DFT results

With transition-state theory on HSE06-D3(BJ)//r2SCAN+rVV10, we obtain for the reaction C3H9Si* + NH3 → C3H11NSi + H* at a full inhibitor layer of (dimethylamino)trimethylsilane (bound by SiMe3(NMe2) + H* → SiC3H9* + C2H7N; 2.8 per nm²) on amorphous SiO2 with 4.1 OH per nm² (1.45 nm² cell, gas at 10 Pa) (remark: r2SCAN+rVV10 missed its lab check on layers' densities and losses; one patch of a glass that a learned potential made; the loss may only thin the layer; the slab has a lower form) a log10 of the net rate per site in s⁻¹, ignoring competing reactions (150 °C) of -12.3, a log10 of the net rate per site in s⁻¹, ignoring competing reactions (250 °C) of -9.9, a log10 of the net rate per site in s⁻¹, ignoring competing reactions (350 °C) of -8.3 and a log10 of the net rate per site in s⁻¹, ignoring competing reactions (450 °C) of -7.1.

Calculations on the reaction [C5H7O2]* + Hf(OtBu)4 → OtBu* + [C5H7O2]Hf(OtBu)3 (Hf(OtBu)4 = tetrakis(tert-butoxo)hafnium) at a full inhibitor layer of acetylacetone (enol) (bound by Hacac + NH2* → C5H7O2* + NH3; 3.4 per nm²), less one molecule per cell, on amorphous Si₃N₄ film surface with NH₂ and NH site densities of 4.3 and 4.3 nm⁻², respectively (at a gas pressure of 10 Pa, in a 1.16 nm² simulation cell) with transition-state theory on ωB97M-V//r2SCAN+rVV10 (remark: not checked against measurements; crowded by its periodic images; from a constrained structure, not a true saddle; its edge-sharing tetrahedra may be unusually reactive; one patch of a glass that a learned potential made; the final products' energy is unknown; the slab has a lower form; with estimated vibrations) yield a log10 of the net rate per site in s⁻¹, ignoring competing reactions (150 °C) of -46.6, a log10 of the net rate per site in s⁻¹, ignoring competing reactions (250 °C) of -39.1 and a log10 of the net rate per site in s⁻¹, ignoring competing reactions (350 °C) of -33.9.

With transition-state theory on rev-vdW-DF2//r2SCAN+rVV10, we obtain for the reaction [C2H5S]* + Mo(CO)6 → [C2H5S]Mo(CO)5* + CO at a full inhibitor layer of ethanethiol (bound by EtSH + OH* → C2H5S* + H2O; 4.5 per nm²) on a-Al₂O₃ (7.2 OH/nm²) (at a gas pressure of 10 Pa, in a 1.11 nm² simulation cell) (remark: not checked against measurements; one patch of a glass that a learned potential made; the slab has a lower form; with estimated vibrations) a log10 of the net rate per site in s⁻¹, ignoring competing reactions (150 °C) of -10.7, a log10 of the net rate per site in s⁻¹, ignoring competing reactions (250 °C) of -8.6 and a log10 of the net rate per site in s⁻¹, ignoring competing reactions (350 °C) of -7.2.

Calculations on the reaction [C4H7O]* + MoO2Cl2 → Cl* + [C4H7O]MoO2Cl* at a full inhibitor layer of butanal (bound by butanal → C4H7O* + ½ H2; 4.0 per nm²) on clean (110) facet of W (at a gas pressure of 10 Pa, in a 1.48 nm² simulation cell) with transition-state theory on rev-vdW-DF2//r2SCAN+rVV10 (remark: not checked against measurements; a higher saddle may lie on the way; the product can fall back, so it assumes a further step that takes 1 s; with estimated vibrations) yield a log10 of the net rate per site in s⁻¹, ignoring competing reactions (250 °C) of -5.5, a log10 of the net rate per site in s⁻¹, ignoring competing reactions (400 °C) of -7.4 and a log10 of the net rate per site in s⁻¹, ignoring competing reactions (550 °C) of -8.6.

Calculations on the reaction O-[C5H13O2Si]* + HfCp(NMe2)3 → O-Hf(C5H5)(NMe2)2* + [C5H13O2Si]NMe2* (HfCp(NMe2)3 = (cyclopentadienyl)tris(dimethylamido)hafnium) at a full inhibitor layer of trimethoxy(propyl)silane (bound by Si(nPr)(OMe)3 + H* → SiC5H13O2* + CH4O; 2.5 per nm²), less one molecule per cell, on a-HfO₂ (6.7 OH/nm²) (at a gas pressure of 10 Pa, in a 1.19 nm² simulation cell) with transition-state theory on HSE06-D3(BJ)//r2SCAN+rVV10 (remark: not checked against measurements; a by-product's leaving isn't counted; a higher saddle may lie on the way; an unconfirmed saddle; one patch of a glass that a learned potential made; other bonds change too; the product can fall back, so it assumes a further step that takes 1 s; with estimated vibrations) yield a log10 of the net rate per site in s⁻¹, ignoring competing reactions (150 °C) of -18.1, a log10 of the net rate per site in s⁻¹, ignoring competing reactions (250 °C) of -17.2 and a log10 of the net rate per site in s⁻¹, ignoring competing reactions (350 °C) of -17.3.

With transition-state theory on rev-vdW-DF2//r2SCAN+rVV10, we obtain for the reaction [C4H11O3P]* + Ru(tmm)(CO)3 → [C4H11O3P]Ru(tmm)(CO)2* + CO (Ru(tmm)(CO)3 = tricarbonyl(trimethylenemethane)ruthenium) at a full inhibitor layer of butylphosphonic acid (bound by BuPO3H2 → PC4H10O3* + ½ H2; 5.7 per nm²), less one molecule per cell, on clean (0001) facet of Ru (at a gas pressure of 10 Pa, in a 1.57 nm² simulation cell) (remark: not checked against measurements; from a constrained structure, not a true saddle; the final products' energy is unknown; the reference layer relaxed to a lower form; with estimated vibrations) a log10 of the net rate per site in s⁻¹, ignoring competing reactions (150 °C) of -46.8, a log10 of the net rate per site in s⁻¹, ignoring competing reactions (250 °C) of -38.1 and a log10 of the net rate per site in s⁻¹, ignoring competing reactions (350 °C) of -32.2.